Fe2Co3Ni2 intermetallic in C2/m, (100) facet, t_film = 3.8 Å by r²SCAN -> surface energy per unit area 2.61 J/m2
strontium iridium gold carbide (Sr2IrAuC) in P4/mmm, Sr-site K (K_Sr), substituted fraction x = 1/12 by MACE-MPA-0 (machine-learned potential) -> substitution energy 1.33 eV